Calculated properties

Q: What does PBEsol give for Ir2TiGa (Fm-3m)?
A: The density of states N(E) averaged over approximately EF ± 0.2 eV is 1.339 states/eV per atom, the average electron speed at the Fermi level is 1.857 10⁵ m/s, the directionally averaged bare plasma frequency is 3.540 eV and the ⟨ρλ⟩ (orientational average) is 9.290 10⁻¹⁶ Ω m².

Q: What does HSE06 give for Ta4NiCo (I422, no. 97) (uniaxial ε_[001] = +1.5%, ε⊥ = 0)?
A: The density of states N(E) averaged over approximately EF ± 0.2 eV is 0.740 states/eV per atom, the ΔE vs. the undeformed cell is 4.406 meV atom⁻¹ and the σ (uniaxial, tension positive) is 6.038 GPa.

Q: What does MS0 give for Ti2MoAl2 (C2/m, no. 12)?
A: The density of states N(E) averaged over approximately EF ± 0.2 eV is 0.661 states/eV per atom.

Task: estimate the rSCAN result for ordered Ge1.5Si1.5C (Pmm2, no. 25) (P = 6 GPa).
Answer: density of states N(E) averaged over approximately EF ± 0.2 eV 0.030 states/eV per atom

Q: What does MS-B86bl give for Mg4YSc3Ir2 (Amm2, no. 38) ((010) in-plane biaxial strain of -2.25%)?
A: The density of states N(E) averaged over approximately EF ± 0.2 eV is 0.574 states/eV per atom, the ΔE vs. the undeformed cell is 5.885 meV atom⁻¹ and the mean biaxial stress (tension positive) is -1.846 GPa.

Task: estimate the HSE06 result for Sc4N2SbTe (P-6m2, no. 187).
Answer: density of states N(E) averaged over approximately EF ± 0.2 eV 0.524 states/eV per atom

Q: What does PBEsol give for hexagonal VSi2?
A: The density of states N(E) averaged over approximately EF ± 0.2 eV is 0.585 states/eV per atom.

Task: estimate the PBEsol result for Mn4STe3 (R3m) (on the lattice of Zn4STe3).
Answer: density of states N(E) averaged over approximately EF ± 0.2 eV 0.745 states/eV per atom, spin polarization near the Fermi level -30.82 % and largest atomic spin magnetic moment 4.164 Bohr magnetons

Q: What does optB88-vdW give for PdSbAs (Pmn21)?
A: The density of states N(E) averaged over approximately EF ± 0.2 eV is 0.442 states/eV per atom.

Q: What does optB88-vdW give for PdAuAgIn2 (P3m1, no. 156)?
A: The density of states N(E) averaged over approximately EF ± 0.2 eV is 0.394 states/eV per atom.

Task: estimate the PBEsol+U result for Lu2Ni2Ga (Immm, no. 71).
Answer: density of states N(E) averaged over approximately EF ± 0.2 eV 0.617 states/eV per atom

Task: estimate the HSE06 result for Mo2Si2C (P63/mmc) (on the lattice of Mo2Ga2C).
Answer: density of states N(E) averaged over approximately EF ± 0.2 eV 0.554 states/eV per atom